Computed values

(001)-oriented orthorhombic antiperovskite Ca3NAs surface, slab thickness = 6.7 Å
functional: GGA-PBE
ionization energy: 1.40 eV

rhombohedral ordered In0.4Ga0.6P in No. 160
functional: PET-OMat-S (machine-learned potential)
remark: without LO-TO splitting
highest Γ-point phonon frequency: 362 1/cm

trigonal Zn3CdMg2O6 in No. 156, neutral Zn on the Cd site, 48-atom cell, chemical potentials of the pure elements
functional: GGA-PBEsol
defect formation energy: -0.53 eV

(110)-oriented half-Heusler PtTiGe surface, slab thickness = 10.6 Å
functional: GGA-PBE
ionization energy: 4.28 eV

Ag in R-3m, (10-11) surface, 7.4 Å film
functional: r²SCAN
density of electronic states g(E) within roughly 0.2 eV on either side of the Fermi level: 0.271 states/eV per atom

monoclinic Zn5S3SeTe in No. 8
functional: PBE0@PBE
computed widest band gap in the vicinity of the Fermi level: 1.791 eV
computed E_gap (HOMO-LUMO): 1.791 eV

TiSnS4 in P2/m
functional: GGA-PBE
density of electronic states g(E) within roughly 0.4 eV on either side of the Fermi level: 0.202 states/eV per atom

monoclinic Al2GaInAsSb3 in No. 6
functional: PET-OMAD-S (machine-learned potential)
bulk modulus: 50 GPa

tetragonal Al2Ni3 in No. 123
functional: GGA-PBEsol
cell length a: 2.872 Å
unit cell dimension c: 13.87 Å

ordered GaSe0.5S0.5, two-dimensional crystal
functional: GGA-PBE
remark: doubtful
EA: 4.13 eV

Ba2H3NO6 in P-62m, La substituting for Ba, 1 in 4
functional: r²SCAN
cell length a: 6.718 Å
unit cell dimension c: 3.775 Å
average distance from the dopant site to its 15 nearest neighbors: 2.733 Å
per-atom volume change ΔV/V0: -6.739 %

NaY2ScS4 in C2/m
functional: PET-OMat-S (machine-learned potential)
wavenumber of the lowest-lying optical phonon at the Brillouin zone centre (negative if imaginary): 114.9 1/cm

alpha2-AlTi3, Mg-on-Ti substitution, biaxial ε∥ = -2.25% on (0001), doping level 1/18
functional: DFT-LDA
remark: doubtful: it includes the strain energy of another functional's geometry
energy of substitution: 1.00 eV

(11-20)-oriented MAX-phase AlTi2N surface, slab thickness = 4.5 Å
functional: GGA-PBE
average nearest-neighbor distance: 2.181 Å
film thickness (nucleus to nucleus): 2.911 Å
minimum interatomic distance: 1.936 Å

(010)-oriented monoclinic AlAgSSe surface in No. 9, slab thickness = 8.2 Å
functional: r²SCAN
EA: 3.74 eV

monoclinic Zn2CdO3 in No. 4, Ni-on-Zn substitution (site 2 of 2), site fraction 1/8
functional: GGA-PBEsol
remark: doubtful: it relaxed to a cell whose proportions differ from the given one's by over 8%
total spin magnetic moment of the cell: 2.125 Bohr magnetons
highest spin magnetic moment among all atomic sites: 1.501 Bohr magnetons

(110)-oriented zinc-blende InP surface in No. 216, slab thickness = 6.2 Å
functional: DFT-LDA
E_surf: 0.84 J/m2
measured: surface energy 0.86 J/m² ((110) face, fracture surface energy)

trigonal MoWS3Se in No. 156, Cr-on-Mo substitution, site fraction 1/4
functional: rVV10
remark: doubtful: it includes the strain energy of another functional's geometry
energy of substitution: 0.88 eV

(001)-oriented B20 MnSi surface, slab thickness = 8.9 Å
functional: r²SCAN
magnetization M: 1.05 μ_B/atom

monoclinic Al2GaIn2As5 in No. 8, neutral Al on the As site (next to 4 In), 30-atom cell, chemical potentials of the pure elements
functional: PBE+D3(BJ)
remark: doubtful: it includes the strain energy of another functional's geometry
defect formation energy: 2.16 eV

(110)-oriented orthorhombic FeNaF3 surface in No. 63, slab thickness = 12.1 Å
functional: GGA-PBE
EA: 3.68 eV

monoclinic VTiP2Te6 in No. 5
functional: r²SCAN+rVV10
magnetization M: 0.13 μ_B/atom

(100)-oriented theta-Al2O3 surface, slab thickness = 22.9 Å
functional: PBE+D3
EA: 2.47 eV
measured: Al2O3 (phase not stated): electron affinity 1.92 eV

(001)-oriented orthorhombic CuSr2O3 surface in No. 71, slab thickness = 12.7 Å
functional: GGA-PBE
work function: 2.19 eV